First-principles data

orthorhombic Ca2IrPdZn (Imm2), (1 0 0) surface plane, 8.3 Å thick film by r²SCAN-L -> work function 3.16 eV
cubic EuPd3 (Pm-3m) by HSEsol -> density of states within about 0.2 eV of the Fermi energy 0.555 states/eV per atom, spin polarisation near the Fermi level 59.47 %, maximum site-projected spin moment 6.153 μB
LaZnPS (R-3m), neutral Zn vacancy, 32-atom cell, from the pure elements by r²SCAN+D3(BJ) -> defect formation energy 2.58 eV
monoclinic CaCl6Mn (C2) by r²SCAN+rVV10 -> theoretical band-gap energy 1.46 eV
rhombohedral C4MoTi7 (R3m), Va_Ti⁰ defect (site 2 of 3), pure-element reservoirs, 24-atom supercell by DFT-LDA (remark: doubtful: it includes the strain energy of another functional's geometry) -> defect formation energy 4.69 eV
rhombohedral AlCoPtTi (R3m), Pt_Co⁰ defect, supercell size: 32 atoms by GGA-PBEsol (remark: doubtful: the moment doesn't fit the electron count, so bands are partly filled on this k-mesh) -> net magnetic moment of the simulation cell (spin only) 0.556 μB, maximum site-projected spin moment 1.230 μB
monoclinic C3Ge3Si4 (Cm), Va_Si⁰ defect (next to 3 Ge and 1 Si), supercell size: 30 atoms by r²SCAN -> average outward displacement of the defect's nearest neighbors -0.279 Å, max. displacement of host atoms 0.426 Å
tetragonal CoIrNb2Pb2 (P-4m2) by DFT-LDA -> electron effective mass m* 0.29 m_0